Simulation summary

GGA-PBEsol predicts that amorphous Ni3Si (a-Ni3Si) (structure obtained by quenching the liquid) (remark: one sample is partly crystalline; a learned potential made the glass) has a density of 7.87 g/cm³ and a volume change from the Pm-3m crystal with as many atoms (uncertain by 0.5 points or more) of 4.1 %.
GGA-PBEsol gives random substitution of hafnium by titanium in Hf1 N1 [Fm-3m] (6% of Hf sites, equivalent to 2.9 per 100 total lattice sites) a density of 13.7 g/cm³ and a volume change from the perfect crystal with as many sites (uncertain by 0.5 points or more) of -0.8 %.
r2SCAN+rVV10 predicts that wurtzite AlN with Gd on 16.7% of the cation sites ((0001) film at -3% biaxial strain, one quasi-random Al40Gd8N48 cell) has a density of 4.700 g/cm³, an effective polar phonon frequency (perpendicular to c) of 614 cm-1 and an effective polar phonon frequency (along c) of 557 cm-1.
r2SCAN+rVV10 predicts that Hf0.5Zr0.5O2 (polar orthorhombic Pca2₁) doped with Ca on 3.12% of the cation sublattice and charge-balanced by vacancies on 1.56% of O sites ((001) epitaxial film, +1% biaxial strain, alloy modeled by one Zr16Hf15CaO63 SQS) has a density of 7.879 g/cm³ and an effective polar phonon frequency of 294 cm-1.
rev-vdW-DF2 gives solid Ga(C9H19N)(C3HF6O)3 (C9H19N has SMILES CC1(C)CCCC(C)(C)N1, C3HF6O has SMILES [O-]C(C(F)(F)F)C(F)(F)F) (molecular crystal, space group P21/c, 4 formula units per primitive cell, hypothetical packing copied from the In analogue) a density of 1.836 g/cm³ and a lattice constant along the unique axis of 11.098 Å.
r2SCAN+rVV10 gives wurtzite-type GaN with scandium substituted on 50% of the cation sites ((0001) epitaxial film, 0% biaxial strain, alloy modeled by one Ga24Sc24N48 SQS) a density of 4.690 g/cm³, an effective polar phonon frequency (perpendicular to c) of 536 cm-1 and an effective polar phonon frequency (along c) of 423 cm-1.
r2SCAN+rVV10 predicts that wurtzite Al0.75Sc0.25N with Hf on 6.25% of the cation sites and compensating vacancies on 2.08% of the cation sites ((0001) film at -3% biaxial strain, one quasi-random Al32Sc12Hf3N48 cell) has a density of 4.063 g/cm³, an effective polar phonon frequency (perpendicular to c) of 632 cm-1 and an effective polar phonon frequency (along c) of 496 cm-1.
rev-vdW-DF2 predicts that solid Nb2I10 (molecular crystal, space group P-1, 1 formula unit per primitive cell) has a density of 5.324 g/cm³.
r2SCAN+rVV10 gives t-Hf0.5Zr0.5O2:Ga (P42/nmc) with 18.8% Ga on the cation sublattice and 4.69% charge-compensating V_O on the O sublattice (relaxed lattice parameters and positions (zero stress), one Hf13Zr13Ga6O61 SQS, no configurational averaging) (remark: the tetragonal cell is distorted, and is tetragonal only on average) a density of 7.718 g/cm³ and an effective polar phonon frequency of 278 cm-1.
r2SCAN+rVV10 gives Mg-substituted wurtzite ZnO (50% of all cation sites) with substitution limited to every second c-plane cation layer (σ = 0, Zn24Mg24O48 supercell) a density of 4.312 g/cm³, an effective polar phonon frequency (perpendicular to c) of 454 cm-1 and an effective polar phonon frequency (along c) of 430 cm-1.
r2SCAN+rVV10 gives hafnium-doped wurtzite AlN (6.25% of the cation sites) with 2.08% compensating cation vacancies ((0001) epitaxial film, +3% biaxial strain, alloy modeled by one Al44Hf3N48 SQS) a density of 3.751 g/cm³, an effective polar phonon frequency (perpendicular to c) of 608 cm-1 and an effective polar phonon frequency (along c) of 537 cm-1.
r2SCAN+rVV10 gives Be-Hf co-doped wurtzite AlN with 8.33% Be and 8.33% Hf on the cation sites (relaxed lattice parameters and positions (zero stress), one Al40Be4Hf4N48 SQS, no configurational averaging) a density of 4.118 g/cm³, an effective polar phonon frequency (perpendicular to c) of 635 cm-1 and an effective polar phonon frequency (along c) of 474 cm-1.